Computed values

Task: estimate the r²SCAN result for an additional iridium atom in the amorphous MgSiO3 matrix (0 charge state, average over supercells) (remark: a learned potential made the glass).
Answer: Bader charge of Ir (at the start of migration) -0.29 e, net spin moment (at the start of migration) 1 μB, distance from Ir to its nearest atom (at the start of migration) 1.94 Å and strain energy of the glass (at the start of migration) 3.24 eV